{"compound": "O3 on fluorinated MgO(111) with bridging F at a surface density of 13.1 nm⁻²", "system": "associative (non-dissociative) adsorption at 1.09 nm⁻²", "method": "r2SCAN+rVV10", "net Bader charge of the adsorbate [e]": 0.00, "VL shift upon adsorption [eV]": 0.00}
{"compound": "cubic Y2O3", "system": "complex formed by nitrogen substituting for oxygen and calcium substituting for yttrium (NO–CaY), charge -1, spin 1/2, on the Y site with 6 O at a mean 2.28 Å, about C1 symmetry, nucleus: Ca with 5 O at 2.29 to 2.41 Å and 1 N at 2.51 Å, part of the defect, 2.51 Å from the atom with the most spin", "method": "DD-PBE0 on HSE06 geometries", "⁴³Ca quadrupolar coupling constant C_Q [MHz]": 2.07, "N↑ − N↓ in the atom's Voronoi cell [electrons]": 0.033}
{"compound": "AlBrCl* → AlBr* + Cl* on the Al-terminated D0₂₃ ZrAl3(110) surface", "method": "harmonic transition-state theory on rev-vdW-DF2", "remark": "this method missed its lab check on barriers", "log10(k_1/s⁻¹), forward step, T = 200 °C": 9.5, "log10(k_1/s⁻¹), forward step, T = 300 °C": 10.0, "log10(k_1/s⁻¹), forward step, T = 400 °C": 10.4, "log10 of the backward rate constant in site⁻¹ s⁻¹ at 300 °C and unit coverages": 11.1}
{"compound": "Ni adatom on Os(0001)", "method": "r2SCAN+rVV10", "remark": "this method missed its lab check on barriers", "lowest hopping diffusion barrier [eV]": 0.374}
{"compound": "amorphous In-Zn-O with In:Zn = 5:1", "system": "O atom (neighbours In at 2.03 Å (which has 5 O), In at 2.08 Å (4 O), In at 2.16 Å (6 O); 3.38 Å from the defect) at an O vacancy holding one H (charge 0; as H on metal; the missing O was bonded to 3 In; nearest metals In at 2.1 Å, In at 2.1 Å, In at 2.2 Å, In at 3.1 Å and Zn at 3.5 Å)", "method": "HSE06 on r2SCAN geometries", "remark": "not checked against measurements; a learned potential made the glass; the structure isn't a minimum in HSE06; it may ionize in a larger cell; this form is never the stable one in HSE06", "Fermi contact coupling A_iso of ¹⁷O [MHz]": -57.4, "principal ¹⁷O HFCC (smallest in magnitude) [MHz]": -36.3, "¹⁷O hyperfine principal value (intermediate in magnitude) [MHz]": -37.1, "principal ¹⁷O HFCC (largest in magnitude) [MHz]": -98.7}
{"compound": "the reaction 1/3 [CuCl]3(g) + 1/6 (CH3)3CNH2(g) → Cu(s) + 1/6 CH3CCH(g) + 1/6 HCN(g) + HCl(g)", "method": "optB88-vdW//rev-vdW-DF2", "remark": "this method missed its lab check, putting depositions too far uphill", "E_elec(products) − E_elec(reactants) [eV]": 0.70, "Gibbs free energy of reaction at 200 °C and 1 bar partial pressure of each gas [eV]": 0.06, "Gibbs free energy of reaction at 300 °C and 1 bar partial pressure of each gas [eV]": -0.05, "Gibbs free energy of reaction at 400 °C and 1 bar partial pressure of each gas [eV]": -0.16}
{"compound": "Ru", "space_group": "P63/mmc, No. 194", "system": "interstitial H paired with Cu substituting for Ru, supercell size: 96 sites", "method": "r²SCAN", "d(Cu–H) in the lowest-energy structure found [Å]": 1.89}
{"compound": "amorphous In-Ga-Zn oxide (In:Ga:Zn = 2:1:2)", "system": "O atom (neighbours Ga at 1.88 Å (which has 5 O), Zn at 2.04 Å (4 O), In at 2.18 Å (4 O), In at 2.25 Å (6 O); 2.43 Å from the defect) at an O vacancy (charge +2; the missing O was bonded to 2 In and 1 Zn; nearest metals In at 1.7 Å, In at 2.4 Å, Zn at 2.8 Å, Ga at 3.1 Å and Zn at 3.5 Å)", "method": "LAK with a full core hole on r2SCAN geometries", "remark": "such values missed their lab check; a learned potential made the glass", "O K-edge XAS onset shift vs. the same atom in the defect-free structure [eV]": -0.32, "O K-edge XAS spectral centroid relative to that of the same atom in the absence of the defect [eV]": -0.28}
{"compound": "amorphous In-Zn-O with In:Zn = 1:2", "system": "O atom (bonded to 4 Zn at 1.92 to 2.04 Å), melt-quench model no. 6, without defects", "method": "r²SCAN", "remark": "such values missed their lab check; a learned potential made the glass", "¹⁷O C_Q [MHz]": 4.68, "asymmetry parameter η of the electric field gradient tensor": 0.44}
{"compound": "perfect crystal of CsCl-type NiAl", "system": "smallest cell, too small to slip, elongated along the normal to (112) at 0 K without lateral cell relaxation or shear, tensile stress counted positive", "method": "GGA-PBEsol", "normal stress at 18% strain [GPa]": 26.7, "normal stress at 21% strain [GPa]": 27.6, "normal stress at 24% strain [GPa]": 28.0, "normal stress at 27% strain [GPa]": 28.0, "normal stress at 27.75% strain [GPa]": 28.0, "normal stress at 28.5% strain [GPa]": 27.9}
{"compound": "initially bare 4H-SiC(11-20) after adsorption of 7.5 S per nm²", "system": "simulation cell with a 1.07 nm² cross-section parallel to the surface", "method": "HSE06//r2SCAN+rVV10", "remark": "r2SCAN+rVV10 missed its lab check on level shifts", "ΔV_vac relative to the unmodified surface, referenced to the bulk-like potential in the slab interior [eV]": 0.33}
{"compound": "wurtzite GaN", "space_group": "P63mc", "system": "Mn on Ga's site next to interstitial N, charge -1, Cs symmetry, atom: the defect's N, with 1 N, 2 Ga and 1 Mn as neighbours", "method": "r²SCAN", "on-site IFC along the stiffest principal axis (rest of the lattice fixed) [eV/Å²]": 41.3, "on-site IFC (intermediate axis, other atoms fixed) [eV/Å²]": 15.0, "self-force constant along the softest principal axis with the rest of the lattice frozen [eV/Å²]": 11.7}
{"compound": "NbSi2", "space_group": "P6222, No. 180", "system": "vacancy-assisted silver migration, substituting for Si, as a complex with a vacant Si site", "method": "PBEsol on r2SCAN geometries", "remark": "not checked against measurements", "impurity–vacancy binding energy (positive if attractive) [eV]": 0.17}
{"compound": "AgCl (100)", "system": "reaction Ag* + Cl* + CH3OH(g) → Ag(OCH3)* + HCl(g) at a top Ag atom (originally bonded to 4 Cl), simulation cell with a 1.81 nm² cross-section parallel to the surface", "method": "RPBE//r2SCAN+rVV10", "remark": "not checked against measurements; the whole slab distorted, so it may not be the real surface", "ΔE_uptake of the ligand [eV]": 1.19}
{"compound": "Nb3Al", "space_group": "Pm-3n, No. 223", "system": "randomly distributed substitutional Nb on Al sites, 6.2 defects per 100 lattice sites, i.e. 25% of the Al sublattice, static lattice, directionally averaged", "method": "PBEsol + Kubo-Greenwood", "remark": "may be somewhat high, as the method gives the perfect crystal a resistivity too", "residual (zero-temperature) resistivity [uOhm cm]": 59.8, "residual electrical resistivity normalized by defect concentration [μΩ cm per % of sites]": 9.6}
{"compound": "amorphous In-Ga oxide (In:Ga = 2:1)", "system": "O atom (bonded to 3 In and 1 Ga; 2.97 Å from the defect) at interstitial H (charge +1; as a hydroxyl; nearest metals In at 2.5 Å, In at 2.7 Å, Ga at 2.7 Å, In at 2.7 Å and In at 2.9 Å)", "method": "HSE06 on r2SCAN geometries", "remark": "such values missed their lab check; a learned potential made the glass", "¹⁷O C_Q [MHz]": -2.28}
{"compound": "single aluminum adatom on aluminum (111) with molybdenum on a quarter of the top-layer lattice sites", "method": "transition-state theory on PBEsol", "remark": "not checked against measurements; the added element's arrangement is assumed", "site-to-site jump frequency per path along the easiest direction at 25 °C [s⁻¹]": 1900, "site-to-site jump frequency per path along the easiest direction at 100 °C [s⁻¹]": 140000, "site-to-site jump frequency per path along the easiest direction at 250 °C [s⁻¹]": 1.8e+07, "site-to-site jump frequency per path along the easiest direction at 400 °C [s⁻¹]": 2.6e+08}
{"compound": "monoclinic Ga2O3", "system": "complex formed by a gallium vacancy and tin substituting for gallium (VGa–SnGa), charge 0, spin 1, on the Ga site with 4 O at a mean 1.84 Å and the Ga site with 4 O at a mean 1.84 Å, about C2h symmetry, nucleus: O with 2 Ga at 1.98 Å, with the most spin, mean of 2 alike", "method": "HSE", "¹⁷O Fermi contact term [MHz]": -22.9, "A_dip(¹⁷O) (A∥ = A_iso + 2A_dip) [MHz]": -67.9, "nuclear quadrupole coupling constant of ¹⁷O [MHz]": -14.8, "η_Q": 0.29, "N↑ − N↓ in the atom's Voronoi cell [electrons]": 0.939, "integrated s spin density inside the atomic PAW sphere [electrons]": 0.013}
{"compound": "amorphous In-Ga-Zn oxide (In:Ga:Zn = 2:1:1)", "system": "O atom (bonded to 3 In and 1 Ga; 3.88 Å from the defect) at interstitial H (charge -1; as a hydroxyl; nearest metals In at 2.4 Å, Ga at 2.5 Å, In at 2.8 Å, In at 2.8 Å and In at 3.2 Å)", "method": "r²SCAN", "remark": "not checked against measurements; a learned potential made the glass; it may ionize in a larger cell; metals trap two of the electrons, and in HSE06 such forms are almost never as stable as charge +1; includes a lasting rearrangement of the glass; without the cell's charged background, about 0.2 eV higher per unit of positive charge; with the core hole its sign may differ", "initial-state ΔBE(O 1s) vs. the O mean in the defect-free film [eV]": 0.30, "O 1s binding energy shift in the initial-state approximation, relative to the same atom without the defect [eV]": 0.10}
{"compound": "amorphous SiO2 with 4.1 OH per nm²", "system": "band of the symmetric Si-O stretch of OH bonded to Si (mixed with the Si-O stretch of OH bonded to Si; one mode per cell), 1.5 nm² cell", "method": "rev-vdW-DF2", "remark": "such values missed their lab check in r2SCAN+rVV10; one small patch, and a learned potential made the glass", "ω_harm [cm-1]": 872}
{"compound": "amorphous In-Zn-O with In:Zn = 1:3", "system": "O atom (bonded to 3 In and 1 Zn; 3.00 Å from the defect) at an O vacancy holding one H (charge -1; as H on metal; the missing O was bonded to 1 In and 3 Zn; nearest metals Zn at 1.9 Å, Zn at 2.0 Å, Zn at 2.1 Å, In at 2.2 Å and Zn at 3.1 Å)", "method": "HSE06 on r2SCAN geometries", "remark": "such values missed their lab check; a learned potential made the glass; it may ionize in a larger cell; metals trap two of the electrons, and in HSE06 such forms are almost never as stable as charge +1", "¹⁷O C_Q [MHz]": -0.98}
{"compound": "H-Si(100)(2×1) with one Si-H bond on each dimer atom", "system": "one impact of a neutral 25 eV H atom, incident along the surface normal, on a trajectory passing 1.92 Å from the Si atom 1.2 Å below the top and 0.14 Å from the Si atom 2.5 Å below the top, substrate at 0 K, depth measured down from the topmost host atom, negative above it", "method": "r2SCAN molecular dynamics", "remark": "the pseudopotentials make the closest collision's repulsion too low; one trajectory, not a mean", "shortest projectile–atom distance in the 0.1 fs snapshot [Å]": 2.88, "shortest projectile–atom distance in the 1 fs snapshot [Å]": 2.73, "shortest projectile–atom distance in the 1.9 fs snapshot [Å]": 2.73, "shortest projectile–atom distance in the 2.9 fs snapshot [Å]": 2.56, "shortest projectile–atom distance in the 3.8 fs snapshot [Å]": 2.19, "shortest projectile–atom distance in the 4.7 fs snapshot [Å]": 1.66}
{"compound": "three-step thermal ALD of Ti5Si3 on Si/Ti-terminated Ti5Si3(0001) (Ti(N(CH3)2)4 pulse, then SiH4, then H2)", "system": "doses: 10 Pa for 2 s then 100 Pa for 10 s then 100 Pa for 10 s, with 5 s purges", "method": "a mean-field microkinetic model on r2SCAN+rVV10//rev-vdW-DF2 (worse than guessing on published processes)", "remark": "this model missed its lab check; the model has no sink for the precursor's carbon, so any that stays limits growth; no growth of Ti5Si3; that may be false, as this functional puts deposition too far uphill", "net number of Si atoms deposited per unit area per cycle at 300 °C [atoms/nm²]": 0.00, "net number of Ti atoms deposited per unit area per cycle at 300 °C [atoms/nm²]": 0.00}
{"compound": "α-Al2O3", "system": "complex formed by zinc substituting for aluminum and zinc substituting for aluminum (ZnAl–ZnAl), charge -1, spin 1/2, about C1 symmetry, nucleus: O with 3 Al at 1.83 to 1.96 Å and 1 Zn at 2.14 Å, 2.48 Å from the atom with the most spin", "method": "DD-PBE0 on HSE06 geometries", "remark": "HSE06, which gave the structure, may spread the hole too far", "¹⁷O Fermi contact term [MHz]": -21.3, "A_dip(¹⁷O) (A∥ = A_iso + 2A_dip) [MHz]": -20.7, "nuclear quadrupole coupling constant of ¹⁷O [MHz]": 2.17, "N↑ − N↓ in the atom's Voronoi cell [electrons]": 0.119}